compound	symmetry	system	experimental value	theory	remark	result
Li$_3$NbS$_4$	P$\bar{4}$3m	Ga$_{Li}$, 8.33% Ga	-	DFT (r2SCAN)	-	calculated widest band gap in the vicinity of the Fermi level 1.797 eV; calculated E$_{gap}$ (HOMO-LUMO) 1.797 eV
ordered Sn$_{0.25}$Si$_{0.25}$Ge$_{0.5}$	Cm	-	-	RPBE	-	cell volume per atom 27 A^3/atom
ordered In$_{0.4}$Al$_{0.6}$As	R3m	-	-	PET-OMat-S (machine-learned potential)	-	isotropic shear modulus μ (Hill approximation) 32.70 GPa; VRH Young's modulus 82.55 GPa; elastic stiffness c11 105.6 GPa; elastic stiffness c12 35.58 GPa; elastic stiffness c13 29.63 GPa; elastic stiffness c33 119.7 GPa
In$_3$Ga$_3$As$_2$P$_4$	Cm	-	-	DFT (r2SCAN)	doubtful: it includes the strain energy of another functional's geometry	enthalpy of mixing ΔH$_{mix}$ from the R3m end members InGaAs$_2$ and InGaP$_2$ 3.529 meV per atom
(0001) alpha-quartz GeO$_2$ surface	P3$_1$21	7.5 Å film	bulk GeO2 (hexagonal, quartz type, P3121): band gap = 6.6 eV	HSE06@PBE	-	calculated lowest direct band-gap energy E$_{dir}$ 4.801 eV
HfSiO$_4$	I$\bar{4}$m2	-	-	DFT (PBEsol)	-	electron effective mass m* 1.65 m_0
LiF$_2$H	R$\bar{3}$m	neutral V$_{H}$, under -2% of biaxial strain in the (0001) plane (on the ordered crystal's own axes), 32-atom cell	-	DFT (PBE)	-	net spin magnetisation per cell 1 μ_B; highest spin magnetic moment among all atomic sites 0.432 μ_B
(100) PtGe$_2$ surface	Pnnm	8.6 Å film	-	DFT (PBEsol)	-	workfunction 4.9 eV
Ge$_7$Si$_5$	P1	neutral H$_{i}$, 24-atom cell, Si-rich	-	DFT (PBE)	-	ΔE$_f$ 1.4 eV
(001) Sc$_2$InN$_3$ surface	Immm	4.8 Å film	-	DFT (PBEsol)	-	workfunction 3.7 eV
Fe7Ru	P-6m2	neutral Fe vacancy (site 3 of 3), 24-atom cell, Ru-rich	-	DFT (PBEsol)	doubtful	ΔE$_f$ 2.8 eV
MnZn	Pm$\bar{3}$m	neutral V$_{Mn}$, 32-atom cell, Mn-rich	-	DFT (r2SCAN)	doubtful: it includes the strain energy of another functional's geometry	ΔE$_f$ 0.3 eV